Within DFT (r2SCAN), Al2C3GaZr6 (C2/m, no. 12) (-3% biaxial strain in the (001) plane, other dimensions held) is found to have a lowest optical phonon frequency at Γ (imaginary shown as negative) of 96.41 1/cm.
chalcopyrite GeSb2Zn (+3% biaxial strain in the (001) plane) was studied in DFT (r2SCAN), where its lowest optical phonon frequency at Γ (imaginary shown as negative) equals 56.28 1/cm.